When YFeO3 (P63cm) is calculated with r2SCAN+U, with HSE06's ε∞, the low-frequency dielectric constant is 14.4. We ran r2SCAN+U on AlVO4 (C2/m) and found that its low-frequency dielectric constant is 19.7. We ran r2SCAN on NaSbSe2 (No. 166) and found that its low-frequency dielectric constant is 120.5. When Nd2CuSbSe5 (Pnma) is calculated with r2SCAN+rVV10, the low-frequency dielectric constant is 39.1. We ran r2SCANh on Ga2Se5 (gallium selenide) (No. 5) and found that its low-frequency dielectric constant is 9.5. We ran r2SCAN on Y2Zr2O7 (Fd-3m) and found that its low-frequency dielectric constant is 40.2. When MnV5O12 (C2) is calculated with r2SCAN+U, with HSE06's ε∞, the low-frequency dielectric constant is 140.1. We ran r2SCAN on NaBa4Be2Zr2B6O18ICl2 (P42nm) and found that its low-frequency dielectric constant is 9.6. When Sr4GeSiB4O14 (No. 1) is calculated with r2SCAN, the low-frequency dielectric constant is 8.1. We ran r2SCAN, with HSE06's ε∞ on Ti2RuO6 (titanium ruthenium oxide) (No. 136) and found that its low-frequency dielectric constant is 102.6. When ordered Ge0.75Si0.25S2 (No. 11) is calculated with r2SCAN+rVV10 (remark: relaxed again to a c axis 7% longer than its try's), the low-frequency dielectric constant is 6.5. When La2YTa3O12 (lanthanum yttrium tantalum oxide) (No. 15) is calculated with r2SCAN, the low-frequency dielectric constant is 25.0. When Gd2O3 (Pnma) is calculated with r2SCAN, with HSE06's ε∞, the low-frequency dielectric constant is 23.2. In experiments on Gd2O3 (bixbyite, Ia-3), the static permittivity is 11.4. We ran HSEsol on GaVO4 (P2/c) and found that its low-frequency dielectric constant is 6.6. When YAuO2 (R-3m) is calculated with r2SCANh, the low-frequency dielectric constant is 10.6. When Li5Sc4WIr4AuSn5 (No. 82) is calculated with r2SCANh, the low-frequency dielectric constant is 26.3. When BaHf2SnS6 (barium hafnium tin sulfide) (No. 31) is calculated with HSEsol, the low-frequency dielectric constant is 36.4. We ran HSE06 on Rb2Hf3O6(O2) (No. 2) and found that its low-frequency dielectric constant is 12.3. We ran r2SCAN+U, with HSE06's ε∞ on NiTa2O6 (P321) and found that its low-frequency dielectric constant is 61.4. Experimentally, NiTa2O6 (P42/mnm) has a static permittivity of 25 (ceramic, at microwave frequencies). We ran r2SCAN on La2Y5Ac4ScO18 (No. 14) and found that its low-frequency dielectric constant is 36.3. When LaGaAs2 (Cmc21) is calculated with r2SCAN, the low-frequency dielectric constant is 26.2. We ran HSEsol on layered perovskite Ca3Ti2O7 and found that its low-frequency dielectric constant is 60.9. Experimentally, it has a static permittivity of 46 (ceramic, at microwave frequency). When cubic perovskite barium zirconate is calculated with r2SCAN, the low-frequency dielectric constant is 54.3. When BaZrO3 (Pm-3m) is measured, the static permittivity is 43 (ceramic, at 1 MHz). We ran PBE0 on Ba3Si6O6(CN2)3N4 (No. 143) and found that its low-frequency dielectric constant is 7.4.